DFT results

A hydroxyl's O at interstitial H (charge +1) in amorphous InGaZnO4 of low density (5.24 g/cm³) was studied in r2SCAN with half a core hole (remark: such values missed their lab check; a learned potential made the glass; some sites aren't minima in HSE06; some sites include a lasting rearrangement of the glass), where its scatter (1σ) of the shift of the centroid of the O K-edge absorption (over 36 sites) equals 0.23 eV, its shift of the centroid of the O K-edge absorption (relative to the same atom without the defect, mean over the 5 sites where it's bonded to 1 Ga and 1 Zn) equals 1.22 eV, its shift of the centroid of the O K-edge absorption (relative to the same atom without the defect, mean over the 4 sites where it's bonded to 2 In) equals 1.31 eV, its shift of the centroid of the O K-edge absorption (relative to the same atom without the defect, mean over the 6 sites where it's bonded to 2 In and 1 Zn) equals 1.26 eV, its shift of the centroid of the O K-edge absorption (relative to the same atom without the defect, mean over the 5 sites where it's bonded to 1 In and 1 Ga) equals 1.49 eV and its shift of the centroid of the O K-edge absorption (relative to the same atom without the defect, mean over the 3 sites where it's bonded to 1 In, 1 Ga and 1 Zn) equals 1.18 eV.